compound, space group, theory, volume [Å³ per atom]
TaRuAs, #216, DFT (PBEsol), 17.2